When rhombohedral Bi2S3 [No. 166] is calculated with r2SCAN+rVV10 shifted to the HSE06 gap, the calculated energy difference ΔE (absorption onset minus band gap) is 0.51 eV, the E_onset (direct absorption, α = 10/μm) is 2.35 eV, the 589 nm absorption coefficient due to k-conserving transitions is 3.2 per μm and the ideal solar cell efficiency for a 0.5 μm thick absorber with direct absorption only is 21.7 %. When tetragonal ordered LaNi2Ge0.5Si1.5 [No. 115] is calculated with r²SCAN, the real part of the dielectric constant at a wavelength of 633 nm is 0.07 and the ε″(633 nm) is 12. We ran r²SCAN on tetragonal LaFe4Ga8 [No. 139] and found that its resistivity–mean free path product along the worst axis is 25.3 ×10⁻¹⁶ Ω m². When CsGe [I41/acd] is calculated with r2SCAN shifted to the HSE06 gap, the refractive index for 589 nm light polarised normal to the c axis is 3.72 and the n_c(589 nm) is 3.45. We ran r2SCAN+rVV10 on monoclinic CsAgBiCl6 [No. 5] and found that its energy offset ΔE to the next same-spin valence band is 0.18 eV. When tetragonal Mg2Pt5ZnB2 [No. 127] is calculated with r²SCAN, the ω_p is 4.59 eV, the Fermi velocity v_F (rms) is 5.76 ×10⁵ m/s, the ρ_0λ product is 15.3 ×10⁻¹⁶ Ω m², the ω_p,min is 3.31 eV, the maximum plasma frequency is 6.43 eV and the ρ × λ (best axis) is 8.98 ×10⁻¹⁶ Ω m². We ran r²SCAN on tetragonal Ti6ZnIn [No. 123] and found that its maximum spin moment within an atomic sphere is 0.68 μ_B and its stabilization energy of the best altermagnetic state over the best competing magnetic state is -41 meV per magnetic atom. When tetragonal Sr5Ga2Ge [No. 140] is calculated with r²SCAN, the resistivity–mean free path product along the worst axis is 119 ×10⁻¹⁶ Ω m² and the spin polarization of the current is 14 %. When orthorhombic KTlBr4 [No. 52] is calculated with r2SCAN+rVV10 shifted to the HSE06 gap, the refractive index along the a axis at 589 nm is 2.04, the refractive index along the b axis at 589 nm is 2.08 and the n_c(589 nm) is 2.07. We ran r2SCAN+U on monoclinic Sr2MnMoO6 [No. 15] and found that its electron effective mass along b is 0.82 m_0 and its electron effective mass m_e* along the c direction is 0.83 m_0. We ran r²SCAN on hexagonal CaMg14Ti [No. 187] and found that its d_NN(Mg–Ti) is 3.07 Å, its nearest-neighbour spacing d(Mg–Mg) is 3.08 Å and its d_NN(Ca–Mg) is 3.24 Å. We ran r²SCAN on orthorhombic YPdAl2 [No. 63] and found that its N(E_F) is 0.41 per eV per atom.